DFT results

Within r2SCAN, TlPbCr3Se6 (No. 5) is found to have a maximum on-site magnetic moment of 2.98 μB, a saturation magnetization of 0.39 T and a FM stabilisation energy against the most favourable competing order of 3 meV per magnetic atom.
chromium trifluoride (No. 194) was studied in PBE, where its maximum on-site magnetic moment equals 2.31 μB, its saturation magnetization equals 0.00 T and its FM stabilisation energy against the most favourable competing order equals -83 meV per magnetic atom. Experimentally, CrF3 (R-3c) has an ordered moment of 3 μB (for Cr, 4.2 K).
Within PBE, CsNbCl3 (No. 194) is found to have a maximum on-site magnetic moment of 1.85 μB and a saturation magnetization of 0.22 T.
Within r²SCAN+rVV10, Cs2CrSe2 (Ibam) is found to have a maximum on-site magnetic moment of 3.35 μB, a saturation magnetization of 0.00 T and a FM stabilisation energy against the most favourable competing order of -71.8 meV per magnetic atom.